Computed values

With r2SCAN meta-GGA, we obtain for a-Si–Hf–Y–O (16.2 at.% Si, 11.1 at.% Hf, 7.3 at.% Y and 65.5 at.% O) (remark: a learned potential made the glass) an ε(0) of 10.9.

Calculations on a-Zn–Sn–In–O (26.9 at.% Zn, 10 at.% Sn, 6.5 at.% In and 56.6 at.% O) with r2SCAN with HSE06's shift (remark: a learned potential made the glass) yield a refractive index at a wavelength of 633 nm of 2.099.

Calculations on a-Al–Zn–Sn–O (15.4 at.% Al, 13.8 at.% Zn, 11.3 at.% Sn and 59.5 at.% O) with r2SCAN+rVV10 (remark: a learned potential made the glass) yield a density ρ of 5.122 g/cm3, an elastic modulus of 131 GPa, a ⟨CN_cation⟩ of 4.87, a mean bond distance of 1.951 Å and a formation energy of -2.26 eV per atom.

With r2SCAN meta-GGA, we obtain for amorphous Fe61Co19B15W5 (remark: a learned potential made the glass) a density ρ of 8.472 g/cm3, a mean number of nearest neighbours of 12.4, a mean bond distance of 2.507 Å and a formation energy of 0.0819 eV per atom.